monoclinic HfO2 (P21/c), F on O's site next to interstitial H by HSE -> net spin moment (charge +2) 0 μB, net spin moment (charge 0) 0 μB, net spin moment (charge -2) 0 μB